First-principles data

Crystal & Symmetry & Case & Theory & Remark & Isotropic HFCC of magnesium-25 [MHz] & Anisotropic ²⁵Mg hyperfine coupling constant b (A∥ = a + 2b) [MHz] \\
\hline
magnesium oxide & Fm-3m, #225 & Pt substituting for Mg, charge -1, spin 1/2, about D4h symmetry, nucleus: Mg with 6 O at 1.89 to 2.14 Å, 4.34 Å from the atom with the most spin, mean of 2 alike & PBEsol on HSE06 geometries & the isotropic part lacks core polarization & 1.28 & 0.00 \\